Calculated properties

The initial uptake of (2,4-dimethylpentadienyl)(ethylcyclopentadienyl)ruthenium after the inhibitor trimethoxy(propyl)silane (100 Pa; a layer with a one-molecule gap in each cell wherever it stays) on bare TiN(100) versus amorphous SiO₂ with 4.1 OH per nm² (at 10 Pa precursor) was studied in transition-state theory on r2SCAN+rVV10 (no better than guessing on published processes) (remark: this method missed its lab check on sticking probabilities; first steps on ideal surfaces, not a film's selectivity; one patch of a glass that a learned potential made; the limits are for a further step that takes 1 s or no time; the slab has a lower form; this approach missed its lab check on selectivity; uptake on SiO2 is rough; uptake on TiN(100) may be too high), where its lower bound on log₁₀(r_TiN(100)/r_SiO₂) at 250 °C equals 0.0, its lower bound on log₁₀(r_TiN(100)/r_SiO₂) at 350 °C equals -2.7, its log10(r_TiN(100)/r_SiO₂) upper bound (250 °C) equals 2.6 and its log10(r_TiN(100)/r_SiO₂) upper bound (350 °C) equals 1.1.